Calculated properties

Formula	System	Theory	Remark	Isotropic ⁶⁹Ga hyperfine coupling a [MHz]	Axial ⁶⁹Ga hyperfine coupling b (A∥ = a + 2b) [MHz]
wurtzite GaN	As_{N} defect, charge +1, spin 1/2, about C1 symmetry, nucleus: Ga with 3 N at 1.90 to 1.91 Å and 1 As at 2.36 Å, 2.36 Å from the atom with the most spin	PBEsol on HSE06 geometries	the isotropic part lacks core polarization	-34.3	24.0